First-principles data

| formula | symmetry | system | theory | remark | isotropic HFCC of ²⁹Si [MHz] | anisotropic part b of the silicon-29 hyperfine interaction (where A∥ = a + 2b) [MHz] |
|---|---|---|---|---|---|---|
| 4H-carborundum | - | P-on-C substitution neighboring a N-on-C substitution, 4H polytype, charge +1, spin 1/2, on the hexagonal site of C and the hexagonal site of C, about C1 symmetry, nucleus: Si with 2 C at 1.85 Å, 1 N at 1.88 Å and 1 P at 2.20 Å, with the most spin | PBEsol on HSE06 geometries | sensitive to the k-mesh; the isotropic part lacks core polarization | -67.9 | -19.8 |
| Si (elemental silicon) | - | O interstitial neighboring the F interstitial, charge 0, spin 1/2, about Cs symmetry, nucleus: Si with 3 Si at 2.31 to 2.33 Å and 1 F at 2.40 Å, with the most spin | PBEsol on HSE06 geometries | this charge is never the stable one; the isotropic part lacks core polarization | -98.1 | -30.1 |
| beta-Si3N4 | P63/m | Ti on Si's site next to a vacancy of N, charge -2, spin 1/2, on the N site with 3 Si at a mean 1.74 Å, about Cs symmetry, nucleus: Si with 4 N at 1.67 to 1.75 Å, 2.99 Å from the atom with the most spin, mean of 2 alike | HSE | the isotropic part lacks core polarization | -12.6 | -0.71 |